- amorphous GaZnO_x (Ga/Zn = 1/5), 9 O atoms (those within 4 Å of the defect) at an O vacancy (charge 0; the missing O was bonded to 1 Ga and 2 Zn; nearest metals Zn at 1.6 Å, Zn at 1.6 Å, Ga at 1.6 Å, Zn at 3.2 Å and Zn at 3.4 Å): r²SCAN (remark: not checked against measurements; a learned potential made the glass) mean initial-state O 1s core-level shift (CLS) in binding energy vs. the same atoms without the defect 0.05 eV
- non-crystalline In–Ga–Zn oxide with [In]:[Ga]:[Zn] = 3:1:1, 15 O atoms (those within 4 Å of the defect) at an O vacancy holding one H (charge -1; as H on metal; the missing O was bonded to 3 In and 1 Ga; nearest metals Ga at 1.6 Å, In at 1.8 Å, In at 2.3 Å, In at 2.7 Å and In at 3.4 Å): r²SCAN (remark: not checked against measurements; a learned potential made the glass; metals trap two of the electrons, and in HSE06 such forms are almost never as stable as charge +1; without the cell's charged background, about 0.2 eV higher per unit of positive charge) mean initial-state O 1s core-level shift (CLS) in binding energy vs. the same atoms without the defect -0.06 eV